Compound & Space group & Functional & γ_surf [J m-2] \\
\hline
NaSbI4(110) slab & P2/c & r²SCAN+rVV10 & 0.18 \\